Simulation summary

r2SCAN meta-GGA predicts that orthorhombic Y3Cu2In9 intermetallic in Immm, No. 71 has a wavelength at the reflectance minimum of 510 nm and a minimum reflectance of the dip of 59 %.
r2SCAN+rVV10 predicts that rhombohedral Hf2BCl2 in R-3m, No. 166 has a wavelength at the reflectance minimum of 420 nm and a minimum reflectance of the dip of 16 %.
r2SCAN meta-GGA predicts that hexagonal calcium zirconium boride CaZrB4 in P6/mmm, No. 191 has a wavelength at the reflectance minimum of 660 nm and a minimum reflectance of the dip of 32 %.
r2SCAN+rVV10 gives rhombohedral Ca2IrGa intermetallic in R3m, No. 160 a wavelength at the reflectance minimum of 650 nm and a minimum reflectance of the dip of 41 %.
r2SCAN meta-GGA gives trigonal yttrium magnesium platinum germanide YMgPt2Ge2 in P-3m1, No. 164 a wavelength at the reflectance minimum of 490 nm and a minimum reflectance of the dip of 35 %.
r2SCAN meta-GGA gives tetragonal SrRhGe2Si in I4mm, No. 107 a wavelength at the reflectance minimum of 490 nm and a minimum reflectance of the dip of 39 %.
r2SCAN meta-GGA predicts that cubic MgHfAu2 intermetallic in Fm-3m, No. 225 has a wavelength at the reflectance minimum of 440 nm and a minimum reflectance of the dip of 30 %.
r2SCAN meta-GGA gives monoclinic lanthanum yttrium sulfide La3Y4S8 in C2/m, No. 12 a wavelength at the reflectance minimum of 430 nm and a minimum reflectance of the dip of 7 %.
r2SCAN meta-GGA gives cubic Ba2Sr6IrPt intermetallic in Fm-3m, No. 225 a wavelength at the reflectance minimum of 410 nm and a minimum reflectance of the dip of 42 %.
r2SCAN meta-GGA gives trigonal ZrTi3C2Sb2 in P3m1, No. 156 a wavelength at the reflectance minimum of 480 nm and a minimum reflectance of the dip of 40 %.
r2SCAN meta-GGA predicts that monoclinic calcium hafnium zirconium arsenide Ca3Hf2ZrAs6 in C2/m, No. 12 has a wavelength at the reflectance minimum of 440 nm and a minimum reflectance of the dip of 28 %.
r2SCAN meta-GGA gives trigonal Sc2NiPt3Ga2 intermetallic in P3m1, No. 156 a wavelength at the reflectance minimum of 470 nm and a minimum reflectance of the dip of 41 %.
r2SCAN meta-GGA predicts that Sc3NiPt2 in P4/mmm has a wavelength at the reflectance minimum of 410 nm and a minimum reflectance of the dip of 26 %.
r2SCAN meta-GGA predicts that orthorhombic MgNiZn intermetallic in Imma, No. 74 has a wavelength at the reflectance minimum of 510 nm and a minimum reflectance of the dip of 48 %.
r2SCAN meta-GGA predicts that CaAu in Pnma has a wavelength at the reflectance minimum of 450 nm and a minimum reflectance of the dip of 37 %.
r2SCAN meta-GGA gives orthorhombic Ca2Ni2Ag intermetallic in Immm, No. 71 a wavelength at the reflectance minimum of 630 nm and a minimum reflectance of the dip of 51 %.
r2SCAN meta-GGA predicts that Mg2PdCuGa4 in Amm2 has a wavelength at the reflectance minimum of 580 nm and a minimum reflectance of the dip of 60 %.
r2SCAN meta-GGA gives tetragonal gadolinium ruthenium silicide GdRuSi in P4/nmm, No. 129 a wavelength at the reflectance minimum of 400 nm and a minimum reflectance of the dip of 36 %.
r2SCAN meta-GGA predicts that tetragonal LaSeS in P4/nmm, No. 129 has a wavelength at the reflectance minimum of 460 nm and a minimum reflectance of the dip of 16 %.
r2SCAN meta-GGA gives tetragonal Sr2Zn7Ga intermetallic in P-4m2, No. 115 a wavelength at the reflectance minimum of 400 nm and a minimum reflectance of the dip of 46 %.
r2SCAN meta-GGA predicts that orthorhombic BaSr5In6 intermetallic in Cmmm, No. 65 has a wavelength at the reflectance minimum of 600 nm and a minimum reflectance of the dip of 54 %.
r2SCAN+rVV10 predicts that rhombohedral Y8P3Te3Se in R-3m, No. 166 has a wavelength at the reflectance minimum of 560 nm and a minimum reflectance of the dip of 25 %.
r2SCAN meta-GGA gives tetragonal V5Mo4Zn intermetallic in P4/mmm, No. 123 a wavelength at the reflectance minimum of 410 nm and a minimum reflectance of the dip of 55 %.
r2SCAN+U gives cubic iron scandium oxide Fe2Sc2O7 in Fd-3m, No. 227 a wavelength at the reflectance minimum of 740 nm and a minimum reflectance of the dip of 14 %.
r2SCAN meta-GGA predicts that orthorhombic Ag4PoSe in Amm2, No. 38 has a wavelength at the reflectance minimum of 610 nm and a minimum reflectance of the dip of 34 %.
r2SCAN meta-GGA gives ScHfZn in I4mm a wavelength at the reflectance minimum of 460 nm and a minimum reflectance of the dip of 47 %.
r2SCAN meta-GGA gives cubic LaYPtAg intermetallic in F-43m, No. 216 a wavelength at the reflectance minimum of 580 nm and a minimum reflectance of the dip of 35 %.
r2SCAN meta-GGA predicts that hexagonal PrZnSn intermetallic in P6_3/mmc, No. 194 has a wavelength at the reflectance minimum of 560 nm and a minimum reflectance of the dip of 46 %.
r2SCAN meta-GGA predicts that orthorhombic IrZn6 intermetallic in Cmmm, No. 65 has a wavelength at the reflectance minimum of 510 nm and a minimum reflectance of the dip of 44 %.
r2SCAN meta-GGA gives tetragonal CaCu2Zn4 intermetallic in I4/mmm, No. 139 a wavelength at the reflectance minimum of 610 nm and a minimum reflectance of the dip of 51 %.
r2SCAN meta-GGA predicts that rhombohedral Mg2CuZn3 intermetallic in R-3m, No. 166 has a wavelength at the reflectance minimum of 500 nm and a minimum reflectance of the dip of 71 %.
r2SCAN meta-GGA predicts that VMoRh6 in P4/mmm has a wavelength at the reflectance minimum of 690 nm and a minimum reflectance of the dip of 70 %.